* amorphous HfO$_2$ with 6.7 OH per 100 Å² of surface, reaction [C5H13O2Si]* + Ru(tmm)(CO)3 → [C5H13O2Si]Ru(tmm)(CO)2* + CO (Ru(tmm)(CO)3 = tricarbonyl(trimethylenemethane)ruthenium) at a full inhibitor layer of trimethoxy(propyl)silane (bound by Si(nPr)(OMe)3 + H* → SiC5H13O2* + CH4O; 2.5 per nm²), lateral cell area: 1.19 nm²: ωB97M-V//r2SCAN+rVV10 (remark: not checked against measurements; one patch of a glass that a learned potential made) E$_{TS}$ − E(separated reactants) 1.08 eV, barrier height measured from the adsorbed state 1.67 eV, ΔE$_r$ for forming the adsorbed products from the non-interacting reactants 0.80 eV, overall reaction energy, separated reactants to separated products 0.82 eV
* non-crystalline InGaZnO$_4$, O atom (bonded to 1 In, 1 Ga and 1 Zn; 3.47 Å from the defect) at interstitial H (charge -1; as a hydroxyl; nearest metals Zn at 2.4 Å, Zn at 2.6 Å, In at 2.8 Å, In at 2.8 Å and In at 2.9 Å): LAK on r2SCAN geometries (remark: such values missed their lab check; a learned potential made the glass; it may ionize in a larger cell; metals trap two of the electrons, and in HSE06 such forms are almost never as stable as charge +1) ¹⁷O quadrupolar coupling constant C_Q 4.78 MHz
* hydroxylated α-Al$_2$O$_3$(0001) with a bridging OH density of 15.3 nm⁻², band of the antisymmetric Al-O stretch of OH bonded to two Al (mixed with the skeletal bend at Al bonded to six O; bend of OH bonded to two Al; one mode per cell) at the reacting site after the step O-H* + O-HfCl3* → (O)2HfCl2* + HCl (earlier: HfCl4 binds at O-H and loses Cl as HCl), lateral cell size 1.4 nm²: PBEsol (remark: the product may have lower forms) average length of the stretching bonds 1.842 Å
* gas-phase reaction TeH(iPr) → TeH + iPr: a collision-limit estimate on ωB97M(2)//PBE0-D3(BJ) (remark: not checked against measurements; spin-orbit coupling is treated only roughly) log10 of an upper bound on the high-pressure rate constant in s⁻¹ at 200 °C -5.5, log10 of an upper bound on the high-pressure rate constant in s⁻¹ at 300 °C -1.4, log10 of an upper bound on the high-pressure rate constant in s⁻¹ at 400 °C 1.4
* gaseous WCl2Br⁻, quintet, anion of: bromodichlorotungsten: B2GP-PLYP-D3(BJ)//ωB97X-D3(BJ) (remark: the triplet is spin-contaminated, so the true gap may differ much) triplet–quintet electronic energy gap, E(triplet) − E(quintet) 0.52 eV
* KSn$_2$ [P6$_3$/mmc], after r2SCAN structural relaxation: r²SCAN ballistic-limit conductance per cross-sectional area, current crossing the (0001) plane 0.376 ×10¹⁵ S/m², ballistic-limit conductance per cross-sectional area, current crossing the (10$\bar{1}$0) plane 0.425 ×10¹⁵ S/m², ballistic-limit conductance per cross-sectional area, current crossing the (11$\bar{2}$0) plane 0.446 ×10¹⁵ S/m², ballistic-limit conductance per cross-sectional area, current crossing the (10$\bar{1}$1) plane 0.447 ×10¹⁵ S/m²
* anatase TiO$_2$ supercell of 8 formula units with 2 In and 1 W substituting for Ti, lowest-energy config. found, stress σ = 0, s.g. P1: r2SCAN+rVV10 (remark: not checked against measurements) mean Ti–X distance (X = bonded atom) 1.950 Å, shortest bond distance involving titanium 1.845 Å, effective CN of Ti atoms 5.7, maximum deviation of titanium from its ideal crystallographic position 0.16 Å, mean In–X distance (X = bonded atom) 2.118 Å, shortest bond distance involving indium 2.077 Å
* Si* + MoOCl$_4$* → SiCl* + MoOCl$_3$* on Si-terminated tetragonal MoSi$_2$(112): RPBE//rev-vdW-DF2 (remark: the surface itself rearranges) E$_{TS}$ − E$_{IS}$, with the reactants adsorbed separately as the initial state 0.80 eV
* H_i in a-In-Ga-Zn-O (In:Ga:Zn = 3:1:2), charge +1, hydroxyl O bonded to In at 2.21, 2.26 and 2.37 Å, next O at 2.52 Å from H: r²SCAN (remark: a learned potential made the glass; this method's wavenumbers just missed their lab check) O-H stretching mode frequency (harmonic) 3747 1/cm, bond length d(O-H) 0.966 Å, net atomic charge of H from Bader analysis 0.57 e
* ferroelectric orthorhombic zirconium(IV) oxide, Cd$_{\mathrm{Zr}}$: r²SCAN shortest Cd–O separation, defect charge 0 2.13 Å, Cd dopant offset from the lattice site at q = 0 0.07 Å, shortest Cd–O separation, defect charge -1 2.13 Å, Cd dopant offset from the lattice site at q = -1 0.10 Å
* antimony adatom on a free-standing trigonal-prismatic (2H) WSe$_2$ monolayer: rev-vdW-DF2 (remark: not checked against measurements) binding energy of the free neutral atom to the sheet (positive if bound) 0.30 eV
* amorphous In-Zn oxide (In:Zn = 1:1), In atom (neighbours O at 2.11, 2.21, 2.22, 2.51 and 2.60 Å; nearest metal Zn at 3.08 Å; 1.88 Å from the defect) with the most spin in its sphere at an O vacancy (charge +1; the missing O was bonded to 4 In; nearest metals In at 1.9 Å, In at 2.2 Å, In at 2.7 Å, In at 2.7 Å and Zn at 3.1 Å): HSE06 on r2SCAN geometries (remark: not checked against measurements; a learned potential made the glass; it may ionize in a larger cell; this method's Ga and In couplings were 30 to 70% too small in two measured radicals; the isotropic part lacks core polarization; this form is never the stable one in HSE06) A$_{iso}$(¹¹⁵In) 3975 MHz, smallest-magnitude principal value of the ¹¹⁵In hyperfine tensor 3914 MHz, ¹¹⁵In HFCC (intermediate-magnitude principal component) 3917 MHz, principal hyperfine parameter A$_{ii}$ of ¹¹⁵In (largest in magnitude) 4093 MHz
* clean TiN(100), Ga atom (bonded to 3 C, and to N of the surface) of intact adsorbed GaMe3, at a coverage of 0.86/nm²: PBEsol ΔSCF on r2SCAN+rVV10 geometries (remark: not checked against measurements; the hole is probably overscreened in this small cell) core-level Ga 2p3/2 binding-energy shift (relative to Ga bonded to 3 C in gaseous GaMe3, after adding the adsorbate-free surface's work function) -2.94 eV
* Si–V pair (neutral atoms, isolated), lowest-lying state found, measured from the free-atom dissociation limit: scalar-relativistic ωB97M-V (remark: not checked against measurements) interatomic potential energy U(r) at r = 0.15 Å 11084.0 eV, interatomic potential energy U(r) at r = 0.2 Å 6339.0 eV, interatomic potential energy U(r) at r = 0.25 Å 4025.5 eV, interatomic potential energy U(r) at r = 0.3 Å 2739.1 eV, interatomic potential energy U(r) at r = 0.35 Å 1864.2 eV, interatomic potential energy U(r) at r = 0.4 Å 1302.6 eV
* alpha-quartz silicon(IV) oxide [P3$_2$21], Pb$_{\mathrm{Si}}$, charge +1, spin 1/2, about C1 symmetry, nucleus: O with 1 Si at 1.70 Å and 1 Pb at 2.21 Å, with the most spin: PBEsol on HSE06 geometries (remark: HSE06, which gave the structure, may spread the hole too far) isotropic ¹⁷O hyperfine constant A$_{iso}$ -15.0 MHz, ¹⁷O axial hyperfine parameter b with A∥ = a + 2b -70.5 MHz, ¹⁷O quadrupolar coupling constant C$_Q$ -4.59 MHz, net unpaired spin inside the atomic Voronoi polyhedron 0.489 electrons
* amorphous In-Ga-Zn oxide (In:Ga:Zn = 1:3:2), Zn atom (neighbours O at 1.96, 1.96, 1.98 and 2.10 Å; H at 1.79 Å; nearest metal Zn at 2.96 Å; 1.79 Å from the defect) at interstitial H (charge 0; as H on metal; nearest metals Zn at 1.8 Å, Ga at 1.9 Å, Ga at 2.8 Å, Ga at 2.8 Å and Zn at 3.1 Å): LAK on r2SCAN geometries (remark: a learned potential made the glass; the isotropic part lacks core polarization; this form is never the stable one in HSE06) a$_{iso}$(⁶⁷Zn) -48.9 MHz, smallest-magnitude principal value of the ⁶⁷Zn hyperfine tensor -39.1 MHz, intermediate-magnitude principal value of the ⁶⁷Zn hyperfine tensor -42.8 MHz, largest-magnitude principal value of the ⁶⁷Zn hyperfine tensor -64.9 MHz
* an adatom of Y on free-standing monolayer 2H-WS2: HSE06 (remark: the same atoms are lower as another defect; such sites, shapes and spins missed their lab check) N_↑ − N_↓ (q = +2) 1 Bohr magnetons, distance from Y to the nearest S atom, charge state q = +2 2.60 Å, vertical height of Y above the outermost atomic layer of the monolayer, charge state +2 1.85 Å, net Bader charge of Y in the +2 charge state 1.66 e, N_↑ − N_↓ (q = +1) 2 Bohr magnetons, distance from Y to the nearest S atom, charge state q = +1 2.60 Å
* La,Al-codoped polar orthorhombic (Pca2_1) HfO$_2$ with La on 3.12% and Al on 3.12% of the cation sites and compensating vacancies on 1.56% of the O sites, fully relaxed, single Hf$_{30}$LaAlO$_{63}$ SQS: LDA (remark: not checked against measurements) bulk modulus (Voigt–Reuss–Hill average) 205 GPa, shear modulus (Voigt–Reuss–Hill average) 109 GPa
* ZrAuGa [P-6m2], r2SCAN structure: PBEsol ballistic-limit conductance per cross-sectional area, current crossing the (0001) plane 0.219 ×10¹⁵ S/m², ballistic-limit conductance per cross-sectional area, current crossing the (10$\bar{1}$0) plane 0.202 ×10¹⁵ S/m², ballistic-limit conductance per cross-sectional area, current crossing the (11$\bar{2}$0) plane 0.204 ×10¹⁵ S/m², ballistic-limit conductance per cross-sectional area, current crossing the (10$\bar{1}$1) plane 0.216 ×10¹⁵ S/m²
* amorphous In-Ga-Zn oxide (In:Ga:Zn = 4:2:3), O atom (bonded to 3 In and 1 Ga; 3.47 Å from the defect) at an O vacancy (charge +2; the missing O was bonded to 2 In and 2 Zn; nearest metals Zn at 2.3 Å, In at 2.5 Å, Zn at 2.6 Å, In at 3.1 Å and In at 3.3 Å): r²SCAN (remark: such values missed their lab check; a learned potential made the glass) ¹⁷O quadrupolar coupling constant C_Q -3.16 MHz, η (EFG) 0.40
* clean Mo(110), reaction Mo(PhEt)2 → C16H19Mo* + H* (by C-H scission; Mo(PhEt)2 = bis(ethylbenzene)molybdenum) at a full inhibitor layer of aniline (bound by aniline → C6H6N* + ½ H2; 2.6 per nm²), less one molecule per cell,, lateral cell area 1.54 nm², under 10 Pa of gas: transition-state theory on rev-vdW-DF2//r2SCAN+rVV10 (remark: not checked against measurements; a spectator ligand has slipped on or left its metal; a structure isn't fully relaxed; with estimated vibrations) log10 of the reactive sticking coefficient at 250 °C 0.0
* α-AlF$_3$(01$\bar{1}$2) + 1 AlF$_3$, reaction Al* + 3 F* → AlF3(g) at the added Al atom (originally bonded to 5 F), lateral cell area of 1.92 nm²: ωB97M-V//r2SCAN+rVV10 (remark: not checked against measurements) ΔE$_{des}$ of the etch product 3.32 eV
* CH$_2$NH$_2$* dissociation to CH$_2$NH* + H* at the (0001) surface of cobalt: r2SCAN+rVV10//rev-vdW-DF2 (remark: not checked against measurements) energy change of the surface reaction, each species adsorbed on its own -0.34 eV
* breaking of the Si–F bond in Si(OH)F$_2$-F by aqueous OH⁻, associative pathway, 3 additional explicit waters, etchant concentration 1 mol/L: DLPNO-CCSD(T)/CBS//B3LYP-D4 plus ωB97M-V/SMD solvation (remark: this method missed its lab check) ΔG$_{RC}$ relative to isolated reactants (T = 25 °C) -50.6 kJ mol⁻¹, ΔG$_{TS1}$ vs. isolated reactants (Si–O bond making plus 2 H transfers, T = 25 °C) 8.7 kJ mol⁻¹, G(adduct intermediate) − G(separated reactants) at 25 °C -72.5 kJ mol⁻¹, ΔG(isolated reactants → transition state 2) for cleavage of the Si–F bond at 25 °C -32.6 kJ mol⁻¹, Gibbs energy ΔG of the post-reactive complex relative to the reactants at infinite separation (25 °C) -54.0 kJ mol⁻¹
* Al(C$_2$H$_5$)Cl$_2$* ⟶ Al(C$_2$H$_5$)Cl* + Cl* at the Al-terminated (110) facet of γ-phase TiAl: harmonic transition-state theory on r2SCAN+rVV10//rev-vdW-DF2 (remark: the same calculation in rev-vdW-DF2 missed its lab check on barriers; the slab's lower magnetic state isn't used) lg(k$_{fwd}$/s⁻¹) at 200 °C 9.9, lg(k$_{fwd}$/s⁻¹) at 300 °C 10.4, lg(k$_{fwd}$/s⁻¹) at 400 °C 10.7, lg(k$_{rev}$/s⁻¹) at 300 °C, site-normalised, unit coverages 12.0, log10 of the fraction of gas-phase collisions with the surface that lead to reaction at 300 °C 0.0
* gaseous WEtF5⁻, doublet, anion of: ethylpentafluorotungsten: ωB97X-D3(BJ) central atom–ligand distance d(W–C) 2.168 Å, shortest W–F bond length (central atom to ligand) 1.877 Å, center-to-ligand d$_{max}$(W–F) 1.971 Å, smallest carbon–tungsten–fluorine angle 83 degrees, largest ∠C–W–F 168 degrees, smallest angle between two W–F bonds at the same W atom 85 degrees
* Pca2₁ Hf$_{0.5}$Zr$_{0.5}$O$_2$ with 6.25% Ti on the cation sites, +2% biaxial strain relative to the polar phase's (001) plane, lowest-energy orientation for this phase, one Hf$_{15}$Zr$_{15}$Ti$_2$O$_{64}$ SQS cell: HSE06 on r2SCAN+rVV10 geometries (remark: not checked against measurements) theoretical band gap (counting any defect levels) 4.75 eV
* aqueous cleavage of the Ge-O bond of Ge(OH)3-OSiH3 (a cluster model of SiGe's oxide) by HF2⁻ with NH4⁺, associative route in 1 M pre-associated etchant with 3 extra explicit solvent waters: LC-ωPBE-D3(BJ)/SMD//B3LYP-D4 (remark: this method missed its lab check; the change with temperature is unreliable; the vibrations don't confirm a saddle) decadic logarithm of the Eyring–Polanyi rate per bond in s⁻¹ at 80 °C with the pre-formed etchant complex at 1 mol dm⁻³ 6.1
* gas-phase ligand exchange between NbCl$_5$ and SiH$_2$Cl$_2$ to form NbHCl$_4$ and SiHCl$_3$: PBE0-D3(BJ)//ωB97X-D3(BJ) (remark: not checked against measurements) enthalpy of activation at 298 K (singlet pathway, from separated reactants) 52.7 kJ mol⁻¹
* cubic gallium monophosphide, V$_{\mathrm{Ga}}$, charge -2, spin 1/2, about C3v symmetry, nucleus: P with 3 Ga at 2.32 to 2.34 Å, 3.64 Å from the atom with the most spin, mean of 3 alike: PBEsol on HSE06 geometries net unpaired spin inside the atomic Voronoi polyhedron 0.043 electrons
* bare Ru(0001), inhibitor layer of 3-hexyne (bound by hexyne → C6H9* + ½ H2), 1.57 nm² cell: rev-vdW-DF2//r2SCAN+rVV10 (remark: r2SCAN+rVV10 missed its lab check on layers' densities and losses) areal density at saturation (limit: no sites left, or further molecules bound more than 2.0 eV less strongly than the first) 3.2 molecules per nm²
* H adatom on the Ir(111) surface with an initial B areal density of 23.3 nm⁻², simulation cell of 1.03 nm² in the surface plane: rev-vdW-DF2 (remark: this method missed its lab check on clean surfaces; the search may have missed a lower arrangement of the layer) E$_f$ [reference species: H$_2$(g)] -0.75 eV, change in adsorption energy relative to the clean surface (positive = weaker binding) -0.25 eV